Calculated properties

Task: estimate the GGA-PBEsol result for Co1 Fe2 Pt1 (space group P4/mmm) (constrained to the RuFe₂Pt lattice).
Answer: mean NN distance 2.595 Å and average distance from the Co site to its 12 nearest neighbors 2.632 Å

Task: estimate the GGA-PBE result for TlPbI₃ (thallium lead triiodide) (space group Cmcm) ([001]–[100] shear strain: +1.5%).
Answer: mean NN distance 3.309 Å, shortest I nearest-neighbour distance 3.257 Å and maximum distance from I to its first-shell neighbors 3.491 Å

Q: What does GGA-PBEsol give for wurtzite CdS (space group P63mc) (+2% biaxial strain in the (0001) plane, other dimensions held)?
A: The mean NN distance is 2.559 Å, the shortest Cd nearest-neighbour distance is 2.559 Å and the maximum distance from Cd to its first-shell neighbors is 2.561 Å.

Q: What does GGA-PBEsol give for θ-CuGa₂ (-2.25% biaxial strain in (001), no Poisson relaxation)?
A: The mean NN distance is 2.478 Å, the shortest Ga nearest-neighbour distance is 2.447 Å and the maximum distance from Ga to its first-shell neighbors is 2.746 Å.

Q: What does GGA-PBEsol give for Cr1 Ni4 (space group I4/m) (constrained to the NbNi₄ lattice)?
A: The mean NN distance is 2.511 Å and the average distance from the Cr site to its 12 nearest neighbors is 2.533 Å.

Q: What does GGA-PBE give for ordered Zr₀.₅Ti₀.₅Ge₂O₆ (space group C2) ([001]–[010] shear strain: +1.2%)?
A: The mean NN distance is 1.792 Å and the maximum distance from Ge to its first-shell neighbors is 1.806 Å.

Q: What does GGA-PBEsol give for chalcopyrite copper indium selenide (+1% biaxial strain in (001), no Poisson relaxation)?
A: The mean NN distance is 2.469 Å, the shortest Cu nearest-neighbour distance is 2.413 Å and the maximum distance from Cu to its first-shell neighbors is 2.413 Å.

Q: What does GGA-PBEsol give for Al2 Cu1 Ni1 (space group P4/mmm) (+3.6% biaxial strain in (001), no Poisson relaxation)?
A: The mean NN distance is 2.556 Å, the shortest Cu nearest-neighbour distance is 2.612 Å and the maximum distance from Cu to its first-shell neighbors is 2.612 Å.

Q: What does r²SCAN give for Ge10 Si1 Sn1 (space group Pm) ([001]–[010] shear strain: +0.75%)?
A: The mean NN distance is 2.449 Å, the shortest Sn nearest-neighbour distance is 2.565 Å and the maximum distance from Sn to its first-shell neighbors is 2.618 Å.

Task: estimate the GGA-PBE result for CoPdSi2 (space group P21) (+1.6% biaxial strain in the (001) plane, other dimensions held).
Answer: mean NN distance 2.407 Å, shortest Co nearest-neighbour distance 2.374 Å and maximum distance from Co to its first-shell neighbors 2.938 Å

Task: estimate the PBE+D3(BJ) result for ordered GaSe₀.₅S₀.₅ (space group R3m).
Answer: mean NN distance 2.419 Å, a 3.696 Å and average distance from the Ga site to its 4 nearest neighbors 2.429 Å

Q: What does GGA-PBEsol give for Cr1 N3 Nb1 Zr1 (space group Imm2) (constrained to the TaNbCrN₃ lattice)?
A: The mean NN distance is 2.097 Å and the average distance from the Zr site to its 6 nearest neighbors is 2.187 Å.

Task: estimate the PBE+D3(BJ) result for Br1 P1 Si1 (space group Ima2) (constrained to the SiPI lattice).
Answer: mean NN distance 2.272 Å and average distance from the Br site to its 2 nearest neighbors 2.496 Å

Q: What does GGA-PBEsol give for Hf2ZrCN2 (space group P-3m1) (+3% uniaxial strain along [0001], other dimensions held)?
A: The mean NN distance is 2.296 Å, the shortest N nearest-neighbour distance is 2.297 Å and the maximum distance from N to its first-shell neighbors is 2.311 Å.

Q: What does GGA-PBEsol give for Al1 C2 Zr3 (space group P6₃/mmc) (constrained to the Ta₃AlC₂ lattice)?
A: The mean NN distance is 2.279 Å and the average Zr-site bond length (first coordination sphere) is 2.198 Å.

Q: What does GGA-PBEsol give for a two-dimensional (2D) nanosheet of Hf1 Se4 Sn1 (isotropic in-plane strain of +0.5%)?
A: The mean NN distance is 2.679 Å, the thickness between the outermost atoms is 3.165 Å, the shortest Hf nearest-neighbour distance is 2.666 Å and the maximum distance from Hf to its first-shell neighbors is 2.689 Å.

Q: What does r²SCAN give for ordered Ta₀.₅Nb₀.₅W₂.₅Mo₀.₅ (space group R3m) (+1.6% biaxial strain in (0001), no Poisson relaxation)?
A: The mean NN distance is 2.738 Å, the shortest Nb nearest-neighbour distance is 2.764 Å and the maximum distance from Nb to its first-shell neighbors is 2.829 Å.

Task: estimate the GGA-PBE result for Ge3Si3N8 (space group P-6) (+2% uniaxial strain along [0001], other dimensions held).
Answer: mean NN distance 1.791 Å, shortest Ge nearest-neighbour distance 1.858 Å and maximum distance from Ge to its first-shell neighbors 1.884 Å

Q: What does GGA-PBE give for a two-dimensional (2D) nanosheet of ordered In₀.₇₅Ga₀.₂₅Se₀.₇₅S₀.₂₅ (isotropic in-plane strain of -2.4%)?
A: The mean NN distance is 2.539 Å, the thickness between the outermost atoms is 5.391 Å, the shortest Ga nearest-neighbour distance is 2.480 Å and the maximum distance from Ga to its first-shell neighbors is 2.667 Å.

Q: What does GGA-PBE give for NiAs-type molybdenum mononitride (space group P6₃/mmc) ([0001] axis strained by -4.5%, remaining dimensions unchanged)?
A: The mean NN distance is 2.136 Å, the shortest N nearest-neighbour distance is 2.136 Å and the maximum distance from N to its first-shell neighbors is 2.136 Å.

Q: What does GGA-PBE give for ordered Sc₀.₅Al₀.₅N (space group P4/mmm) (+2% biaxial strain in (001), no Poisson relaxation)?
A: The mean NN distance is 2.176 Å, the shortest Sc nearest-neighbour distance is 2.176 Å and the maximum distance from Sc to its first-shell neighbors is 2.209 Å.

Q: What does GGA-PBEsol give for Ge1 Si2 (space group P3̄m1) (-3.6% biaxial strain in (0001), no Poisson relaxation)?
A: The mean NN distance is 2.327 Å, the shortest Ge nearest-neighbour distance is 2.359 Å and the maximum distance from Ge to its first-shell neighbors is 2.364 Å.

Q: What does r²SCAN give for Ge2 Ni1 Pd1 (space group Pmn2₁) (+2.25% biaxial strain in (001), no Poisson relaxation)?
A: The mean NN distance is 2.439 Å, the shortest Pd nearest-neighbour distance is 2.427 Å and the maximum distance from Pd to its first-shell neighbors is 2.966 Å.

Q: What does GGA-PBEsol give for δ-tungsten monocarbide (constrained to the WN lattice)?
A: The mean NN distance is 2.182 Å and the average distance from the C site to its 6 nearest neighbors is 2.182 Å.